First-principles data

triclinic Y3CuS6 (space group P-1)
functional: DFT (PBEsol)
bulk modulus: 64 GPa

Cs2ScAlC4O12 (space group P-1)
functional: SevenNet-0 (machine-learned potential)
bulk modulus: 46 GPa

rhombohedral Sr2TeBr2 (space group R-3m)
functional: r2SCAN+D3(BJ)
bulk modulus: 19 GPa

trigonal Cu4Ag3Sn3 (space group P3m1)
functional: MACE-MPA-0 (machine-learned potential)
bulk modulus: 67 GPa

tetragonal HfZr4N5 (space group I4/mmm)
functional: PET-MAD-S 1.6 (machine-learned potential)
bulk modulus: 211 GPa

monoclinic NiAu5 (space group C2/m)
functional: PET-OMat-S (machine-learned potential)
bulk modulus: 142 GPa

orthorhombic Hf3WCo2Ge3 (space group Amm2)
functional: DFT (r2SCAN)
bulk modulus: 186 GPa

tetragonal Rh3Cu5 (space group I-4m2)
functional: PET-OMat-S (machine-learned potential)
bulk modulus: 169 GPa

tetragonal Rb2CaBr2I2 (space group I4/mmm), fixed Rb2CaCl2I2 cell
functional: DFT (PBEsol)
bulk modulus: 24 GPa

tetragonal CsK3S2 (space group P-4m2)
functional: vdW-DF-C09
bulk modulus: 21 GPa

Al3As2Sb (space group P31m)
functional: PET-OMat-S+D3(BJ) (machine-learned potential)
bulk modulus: 66 GPa

monoclinic Sc8VCu2 (space group C2/m)
functional: MACE-MPA-0 (machine-learned potential)
bulk modulus: 67 GPa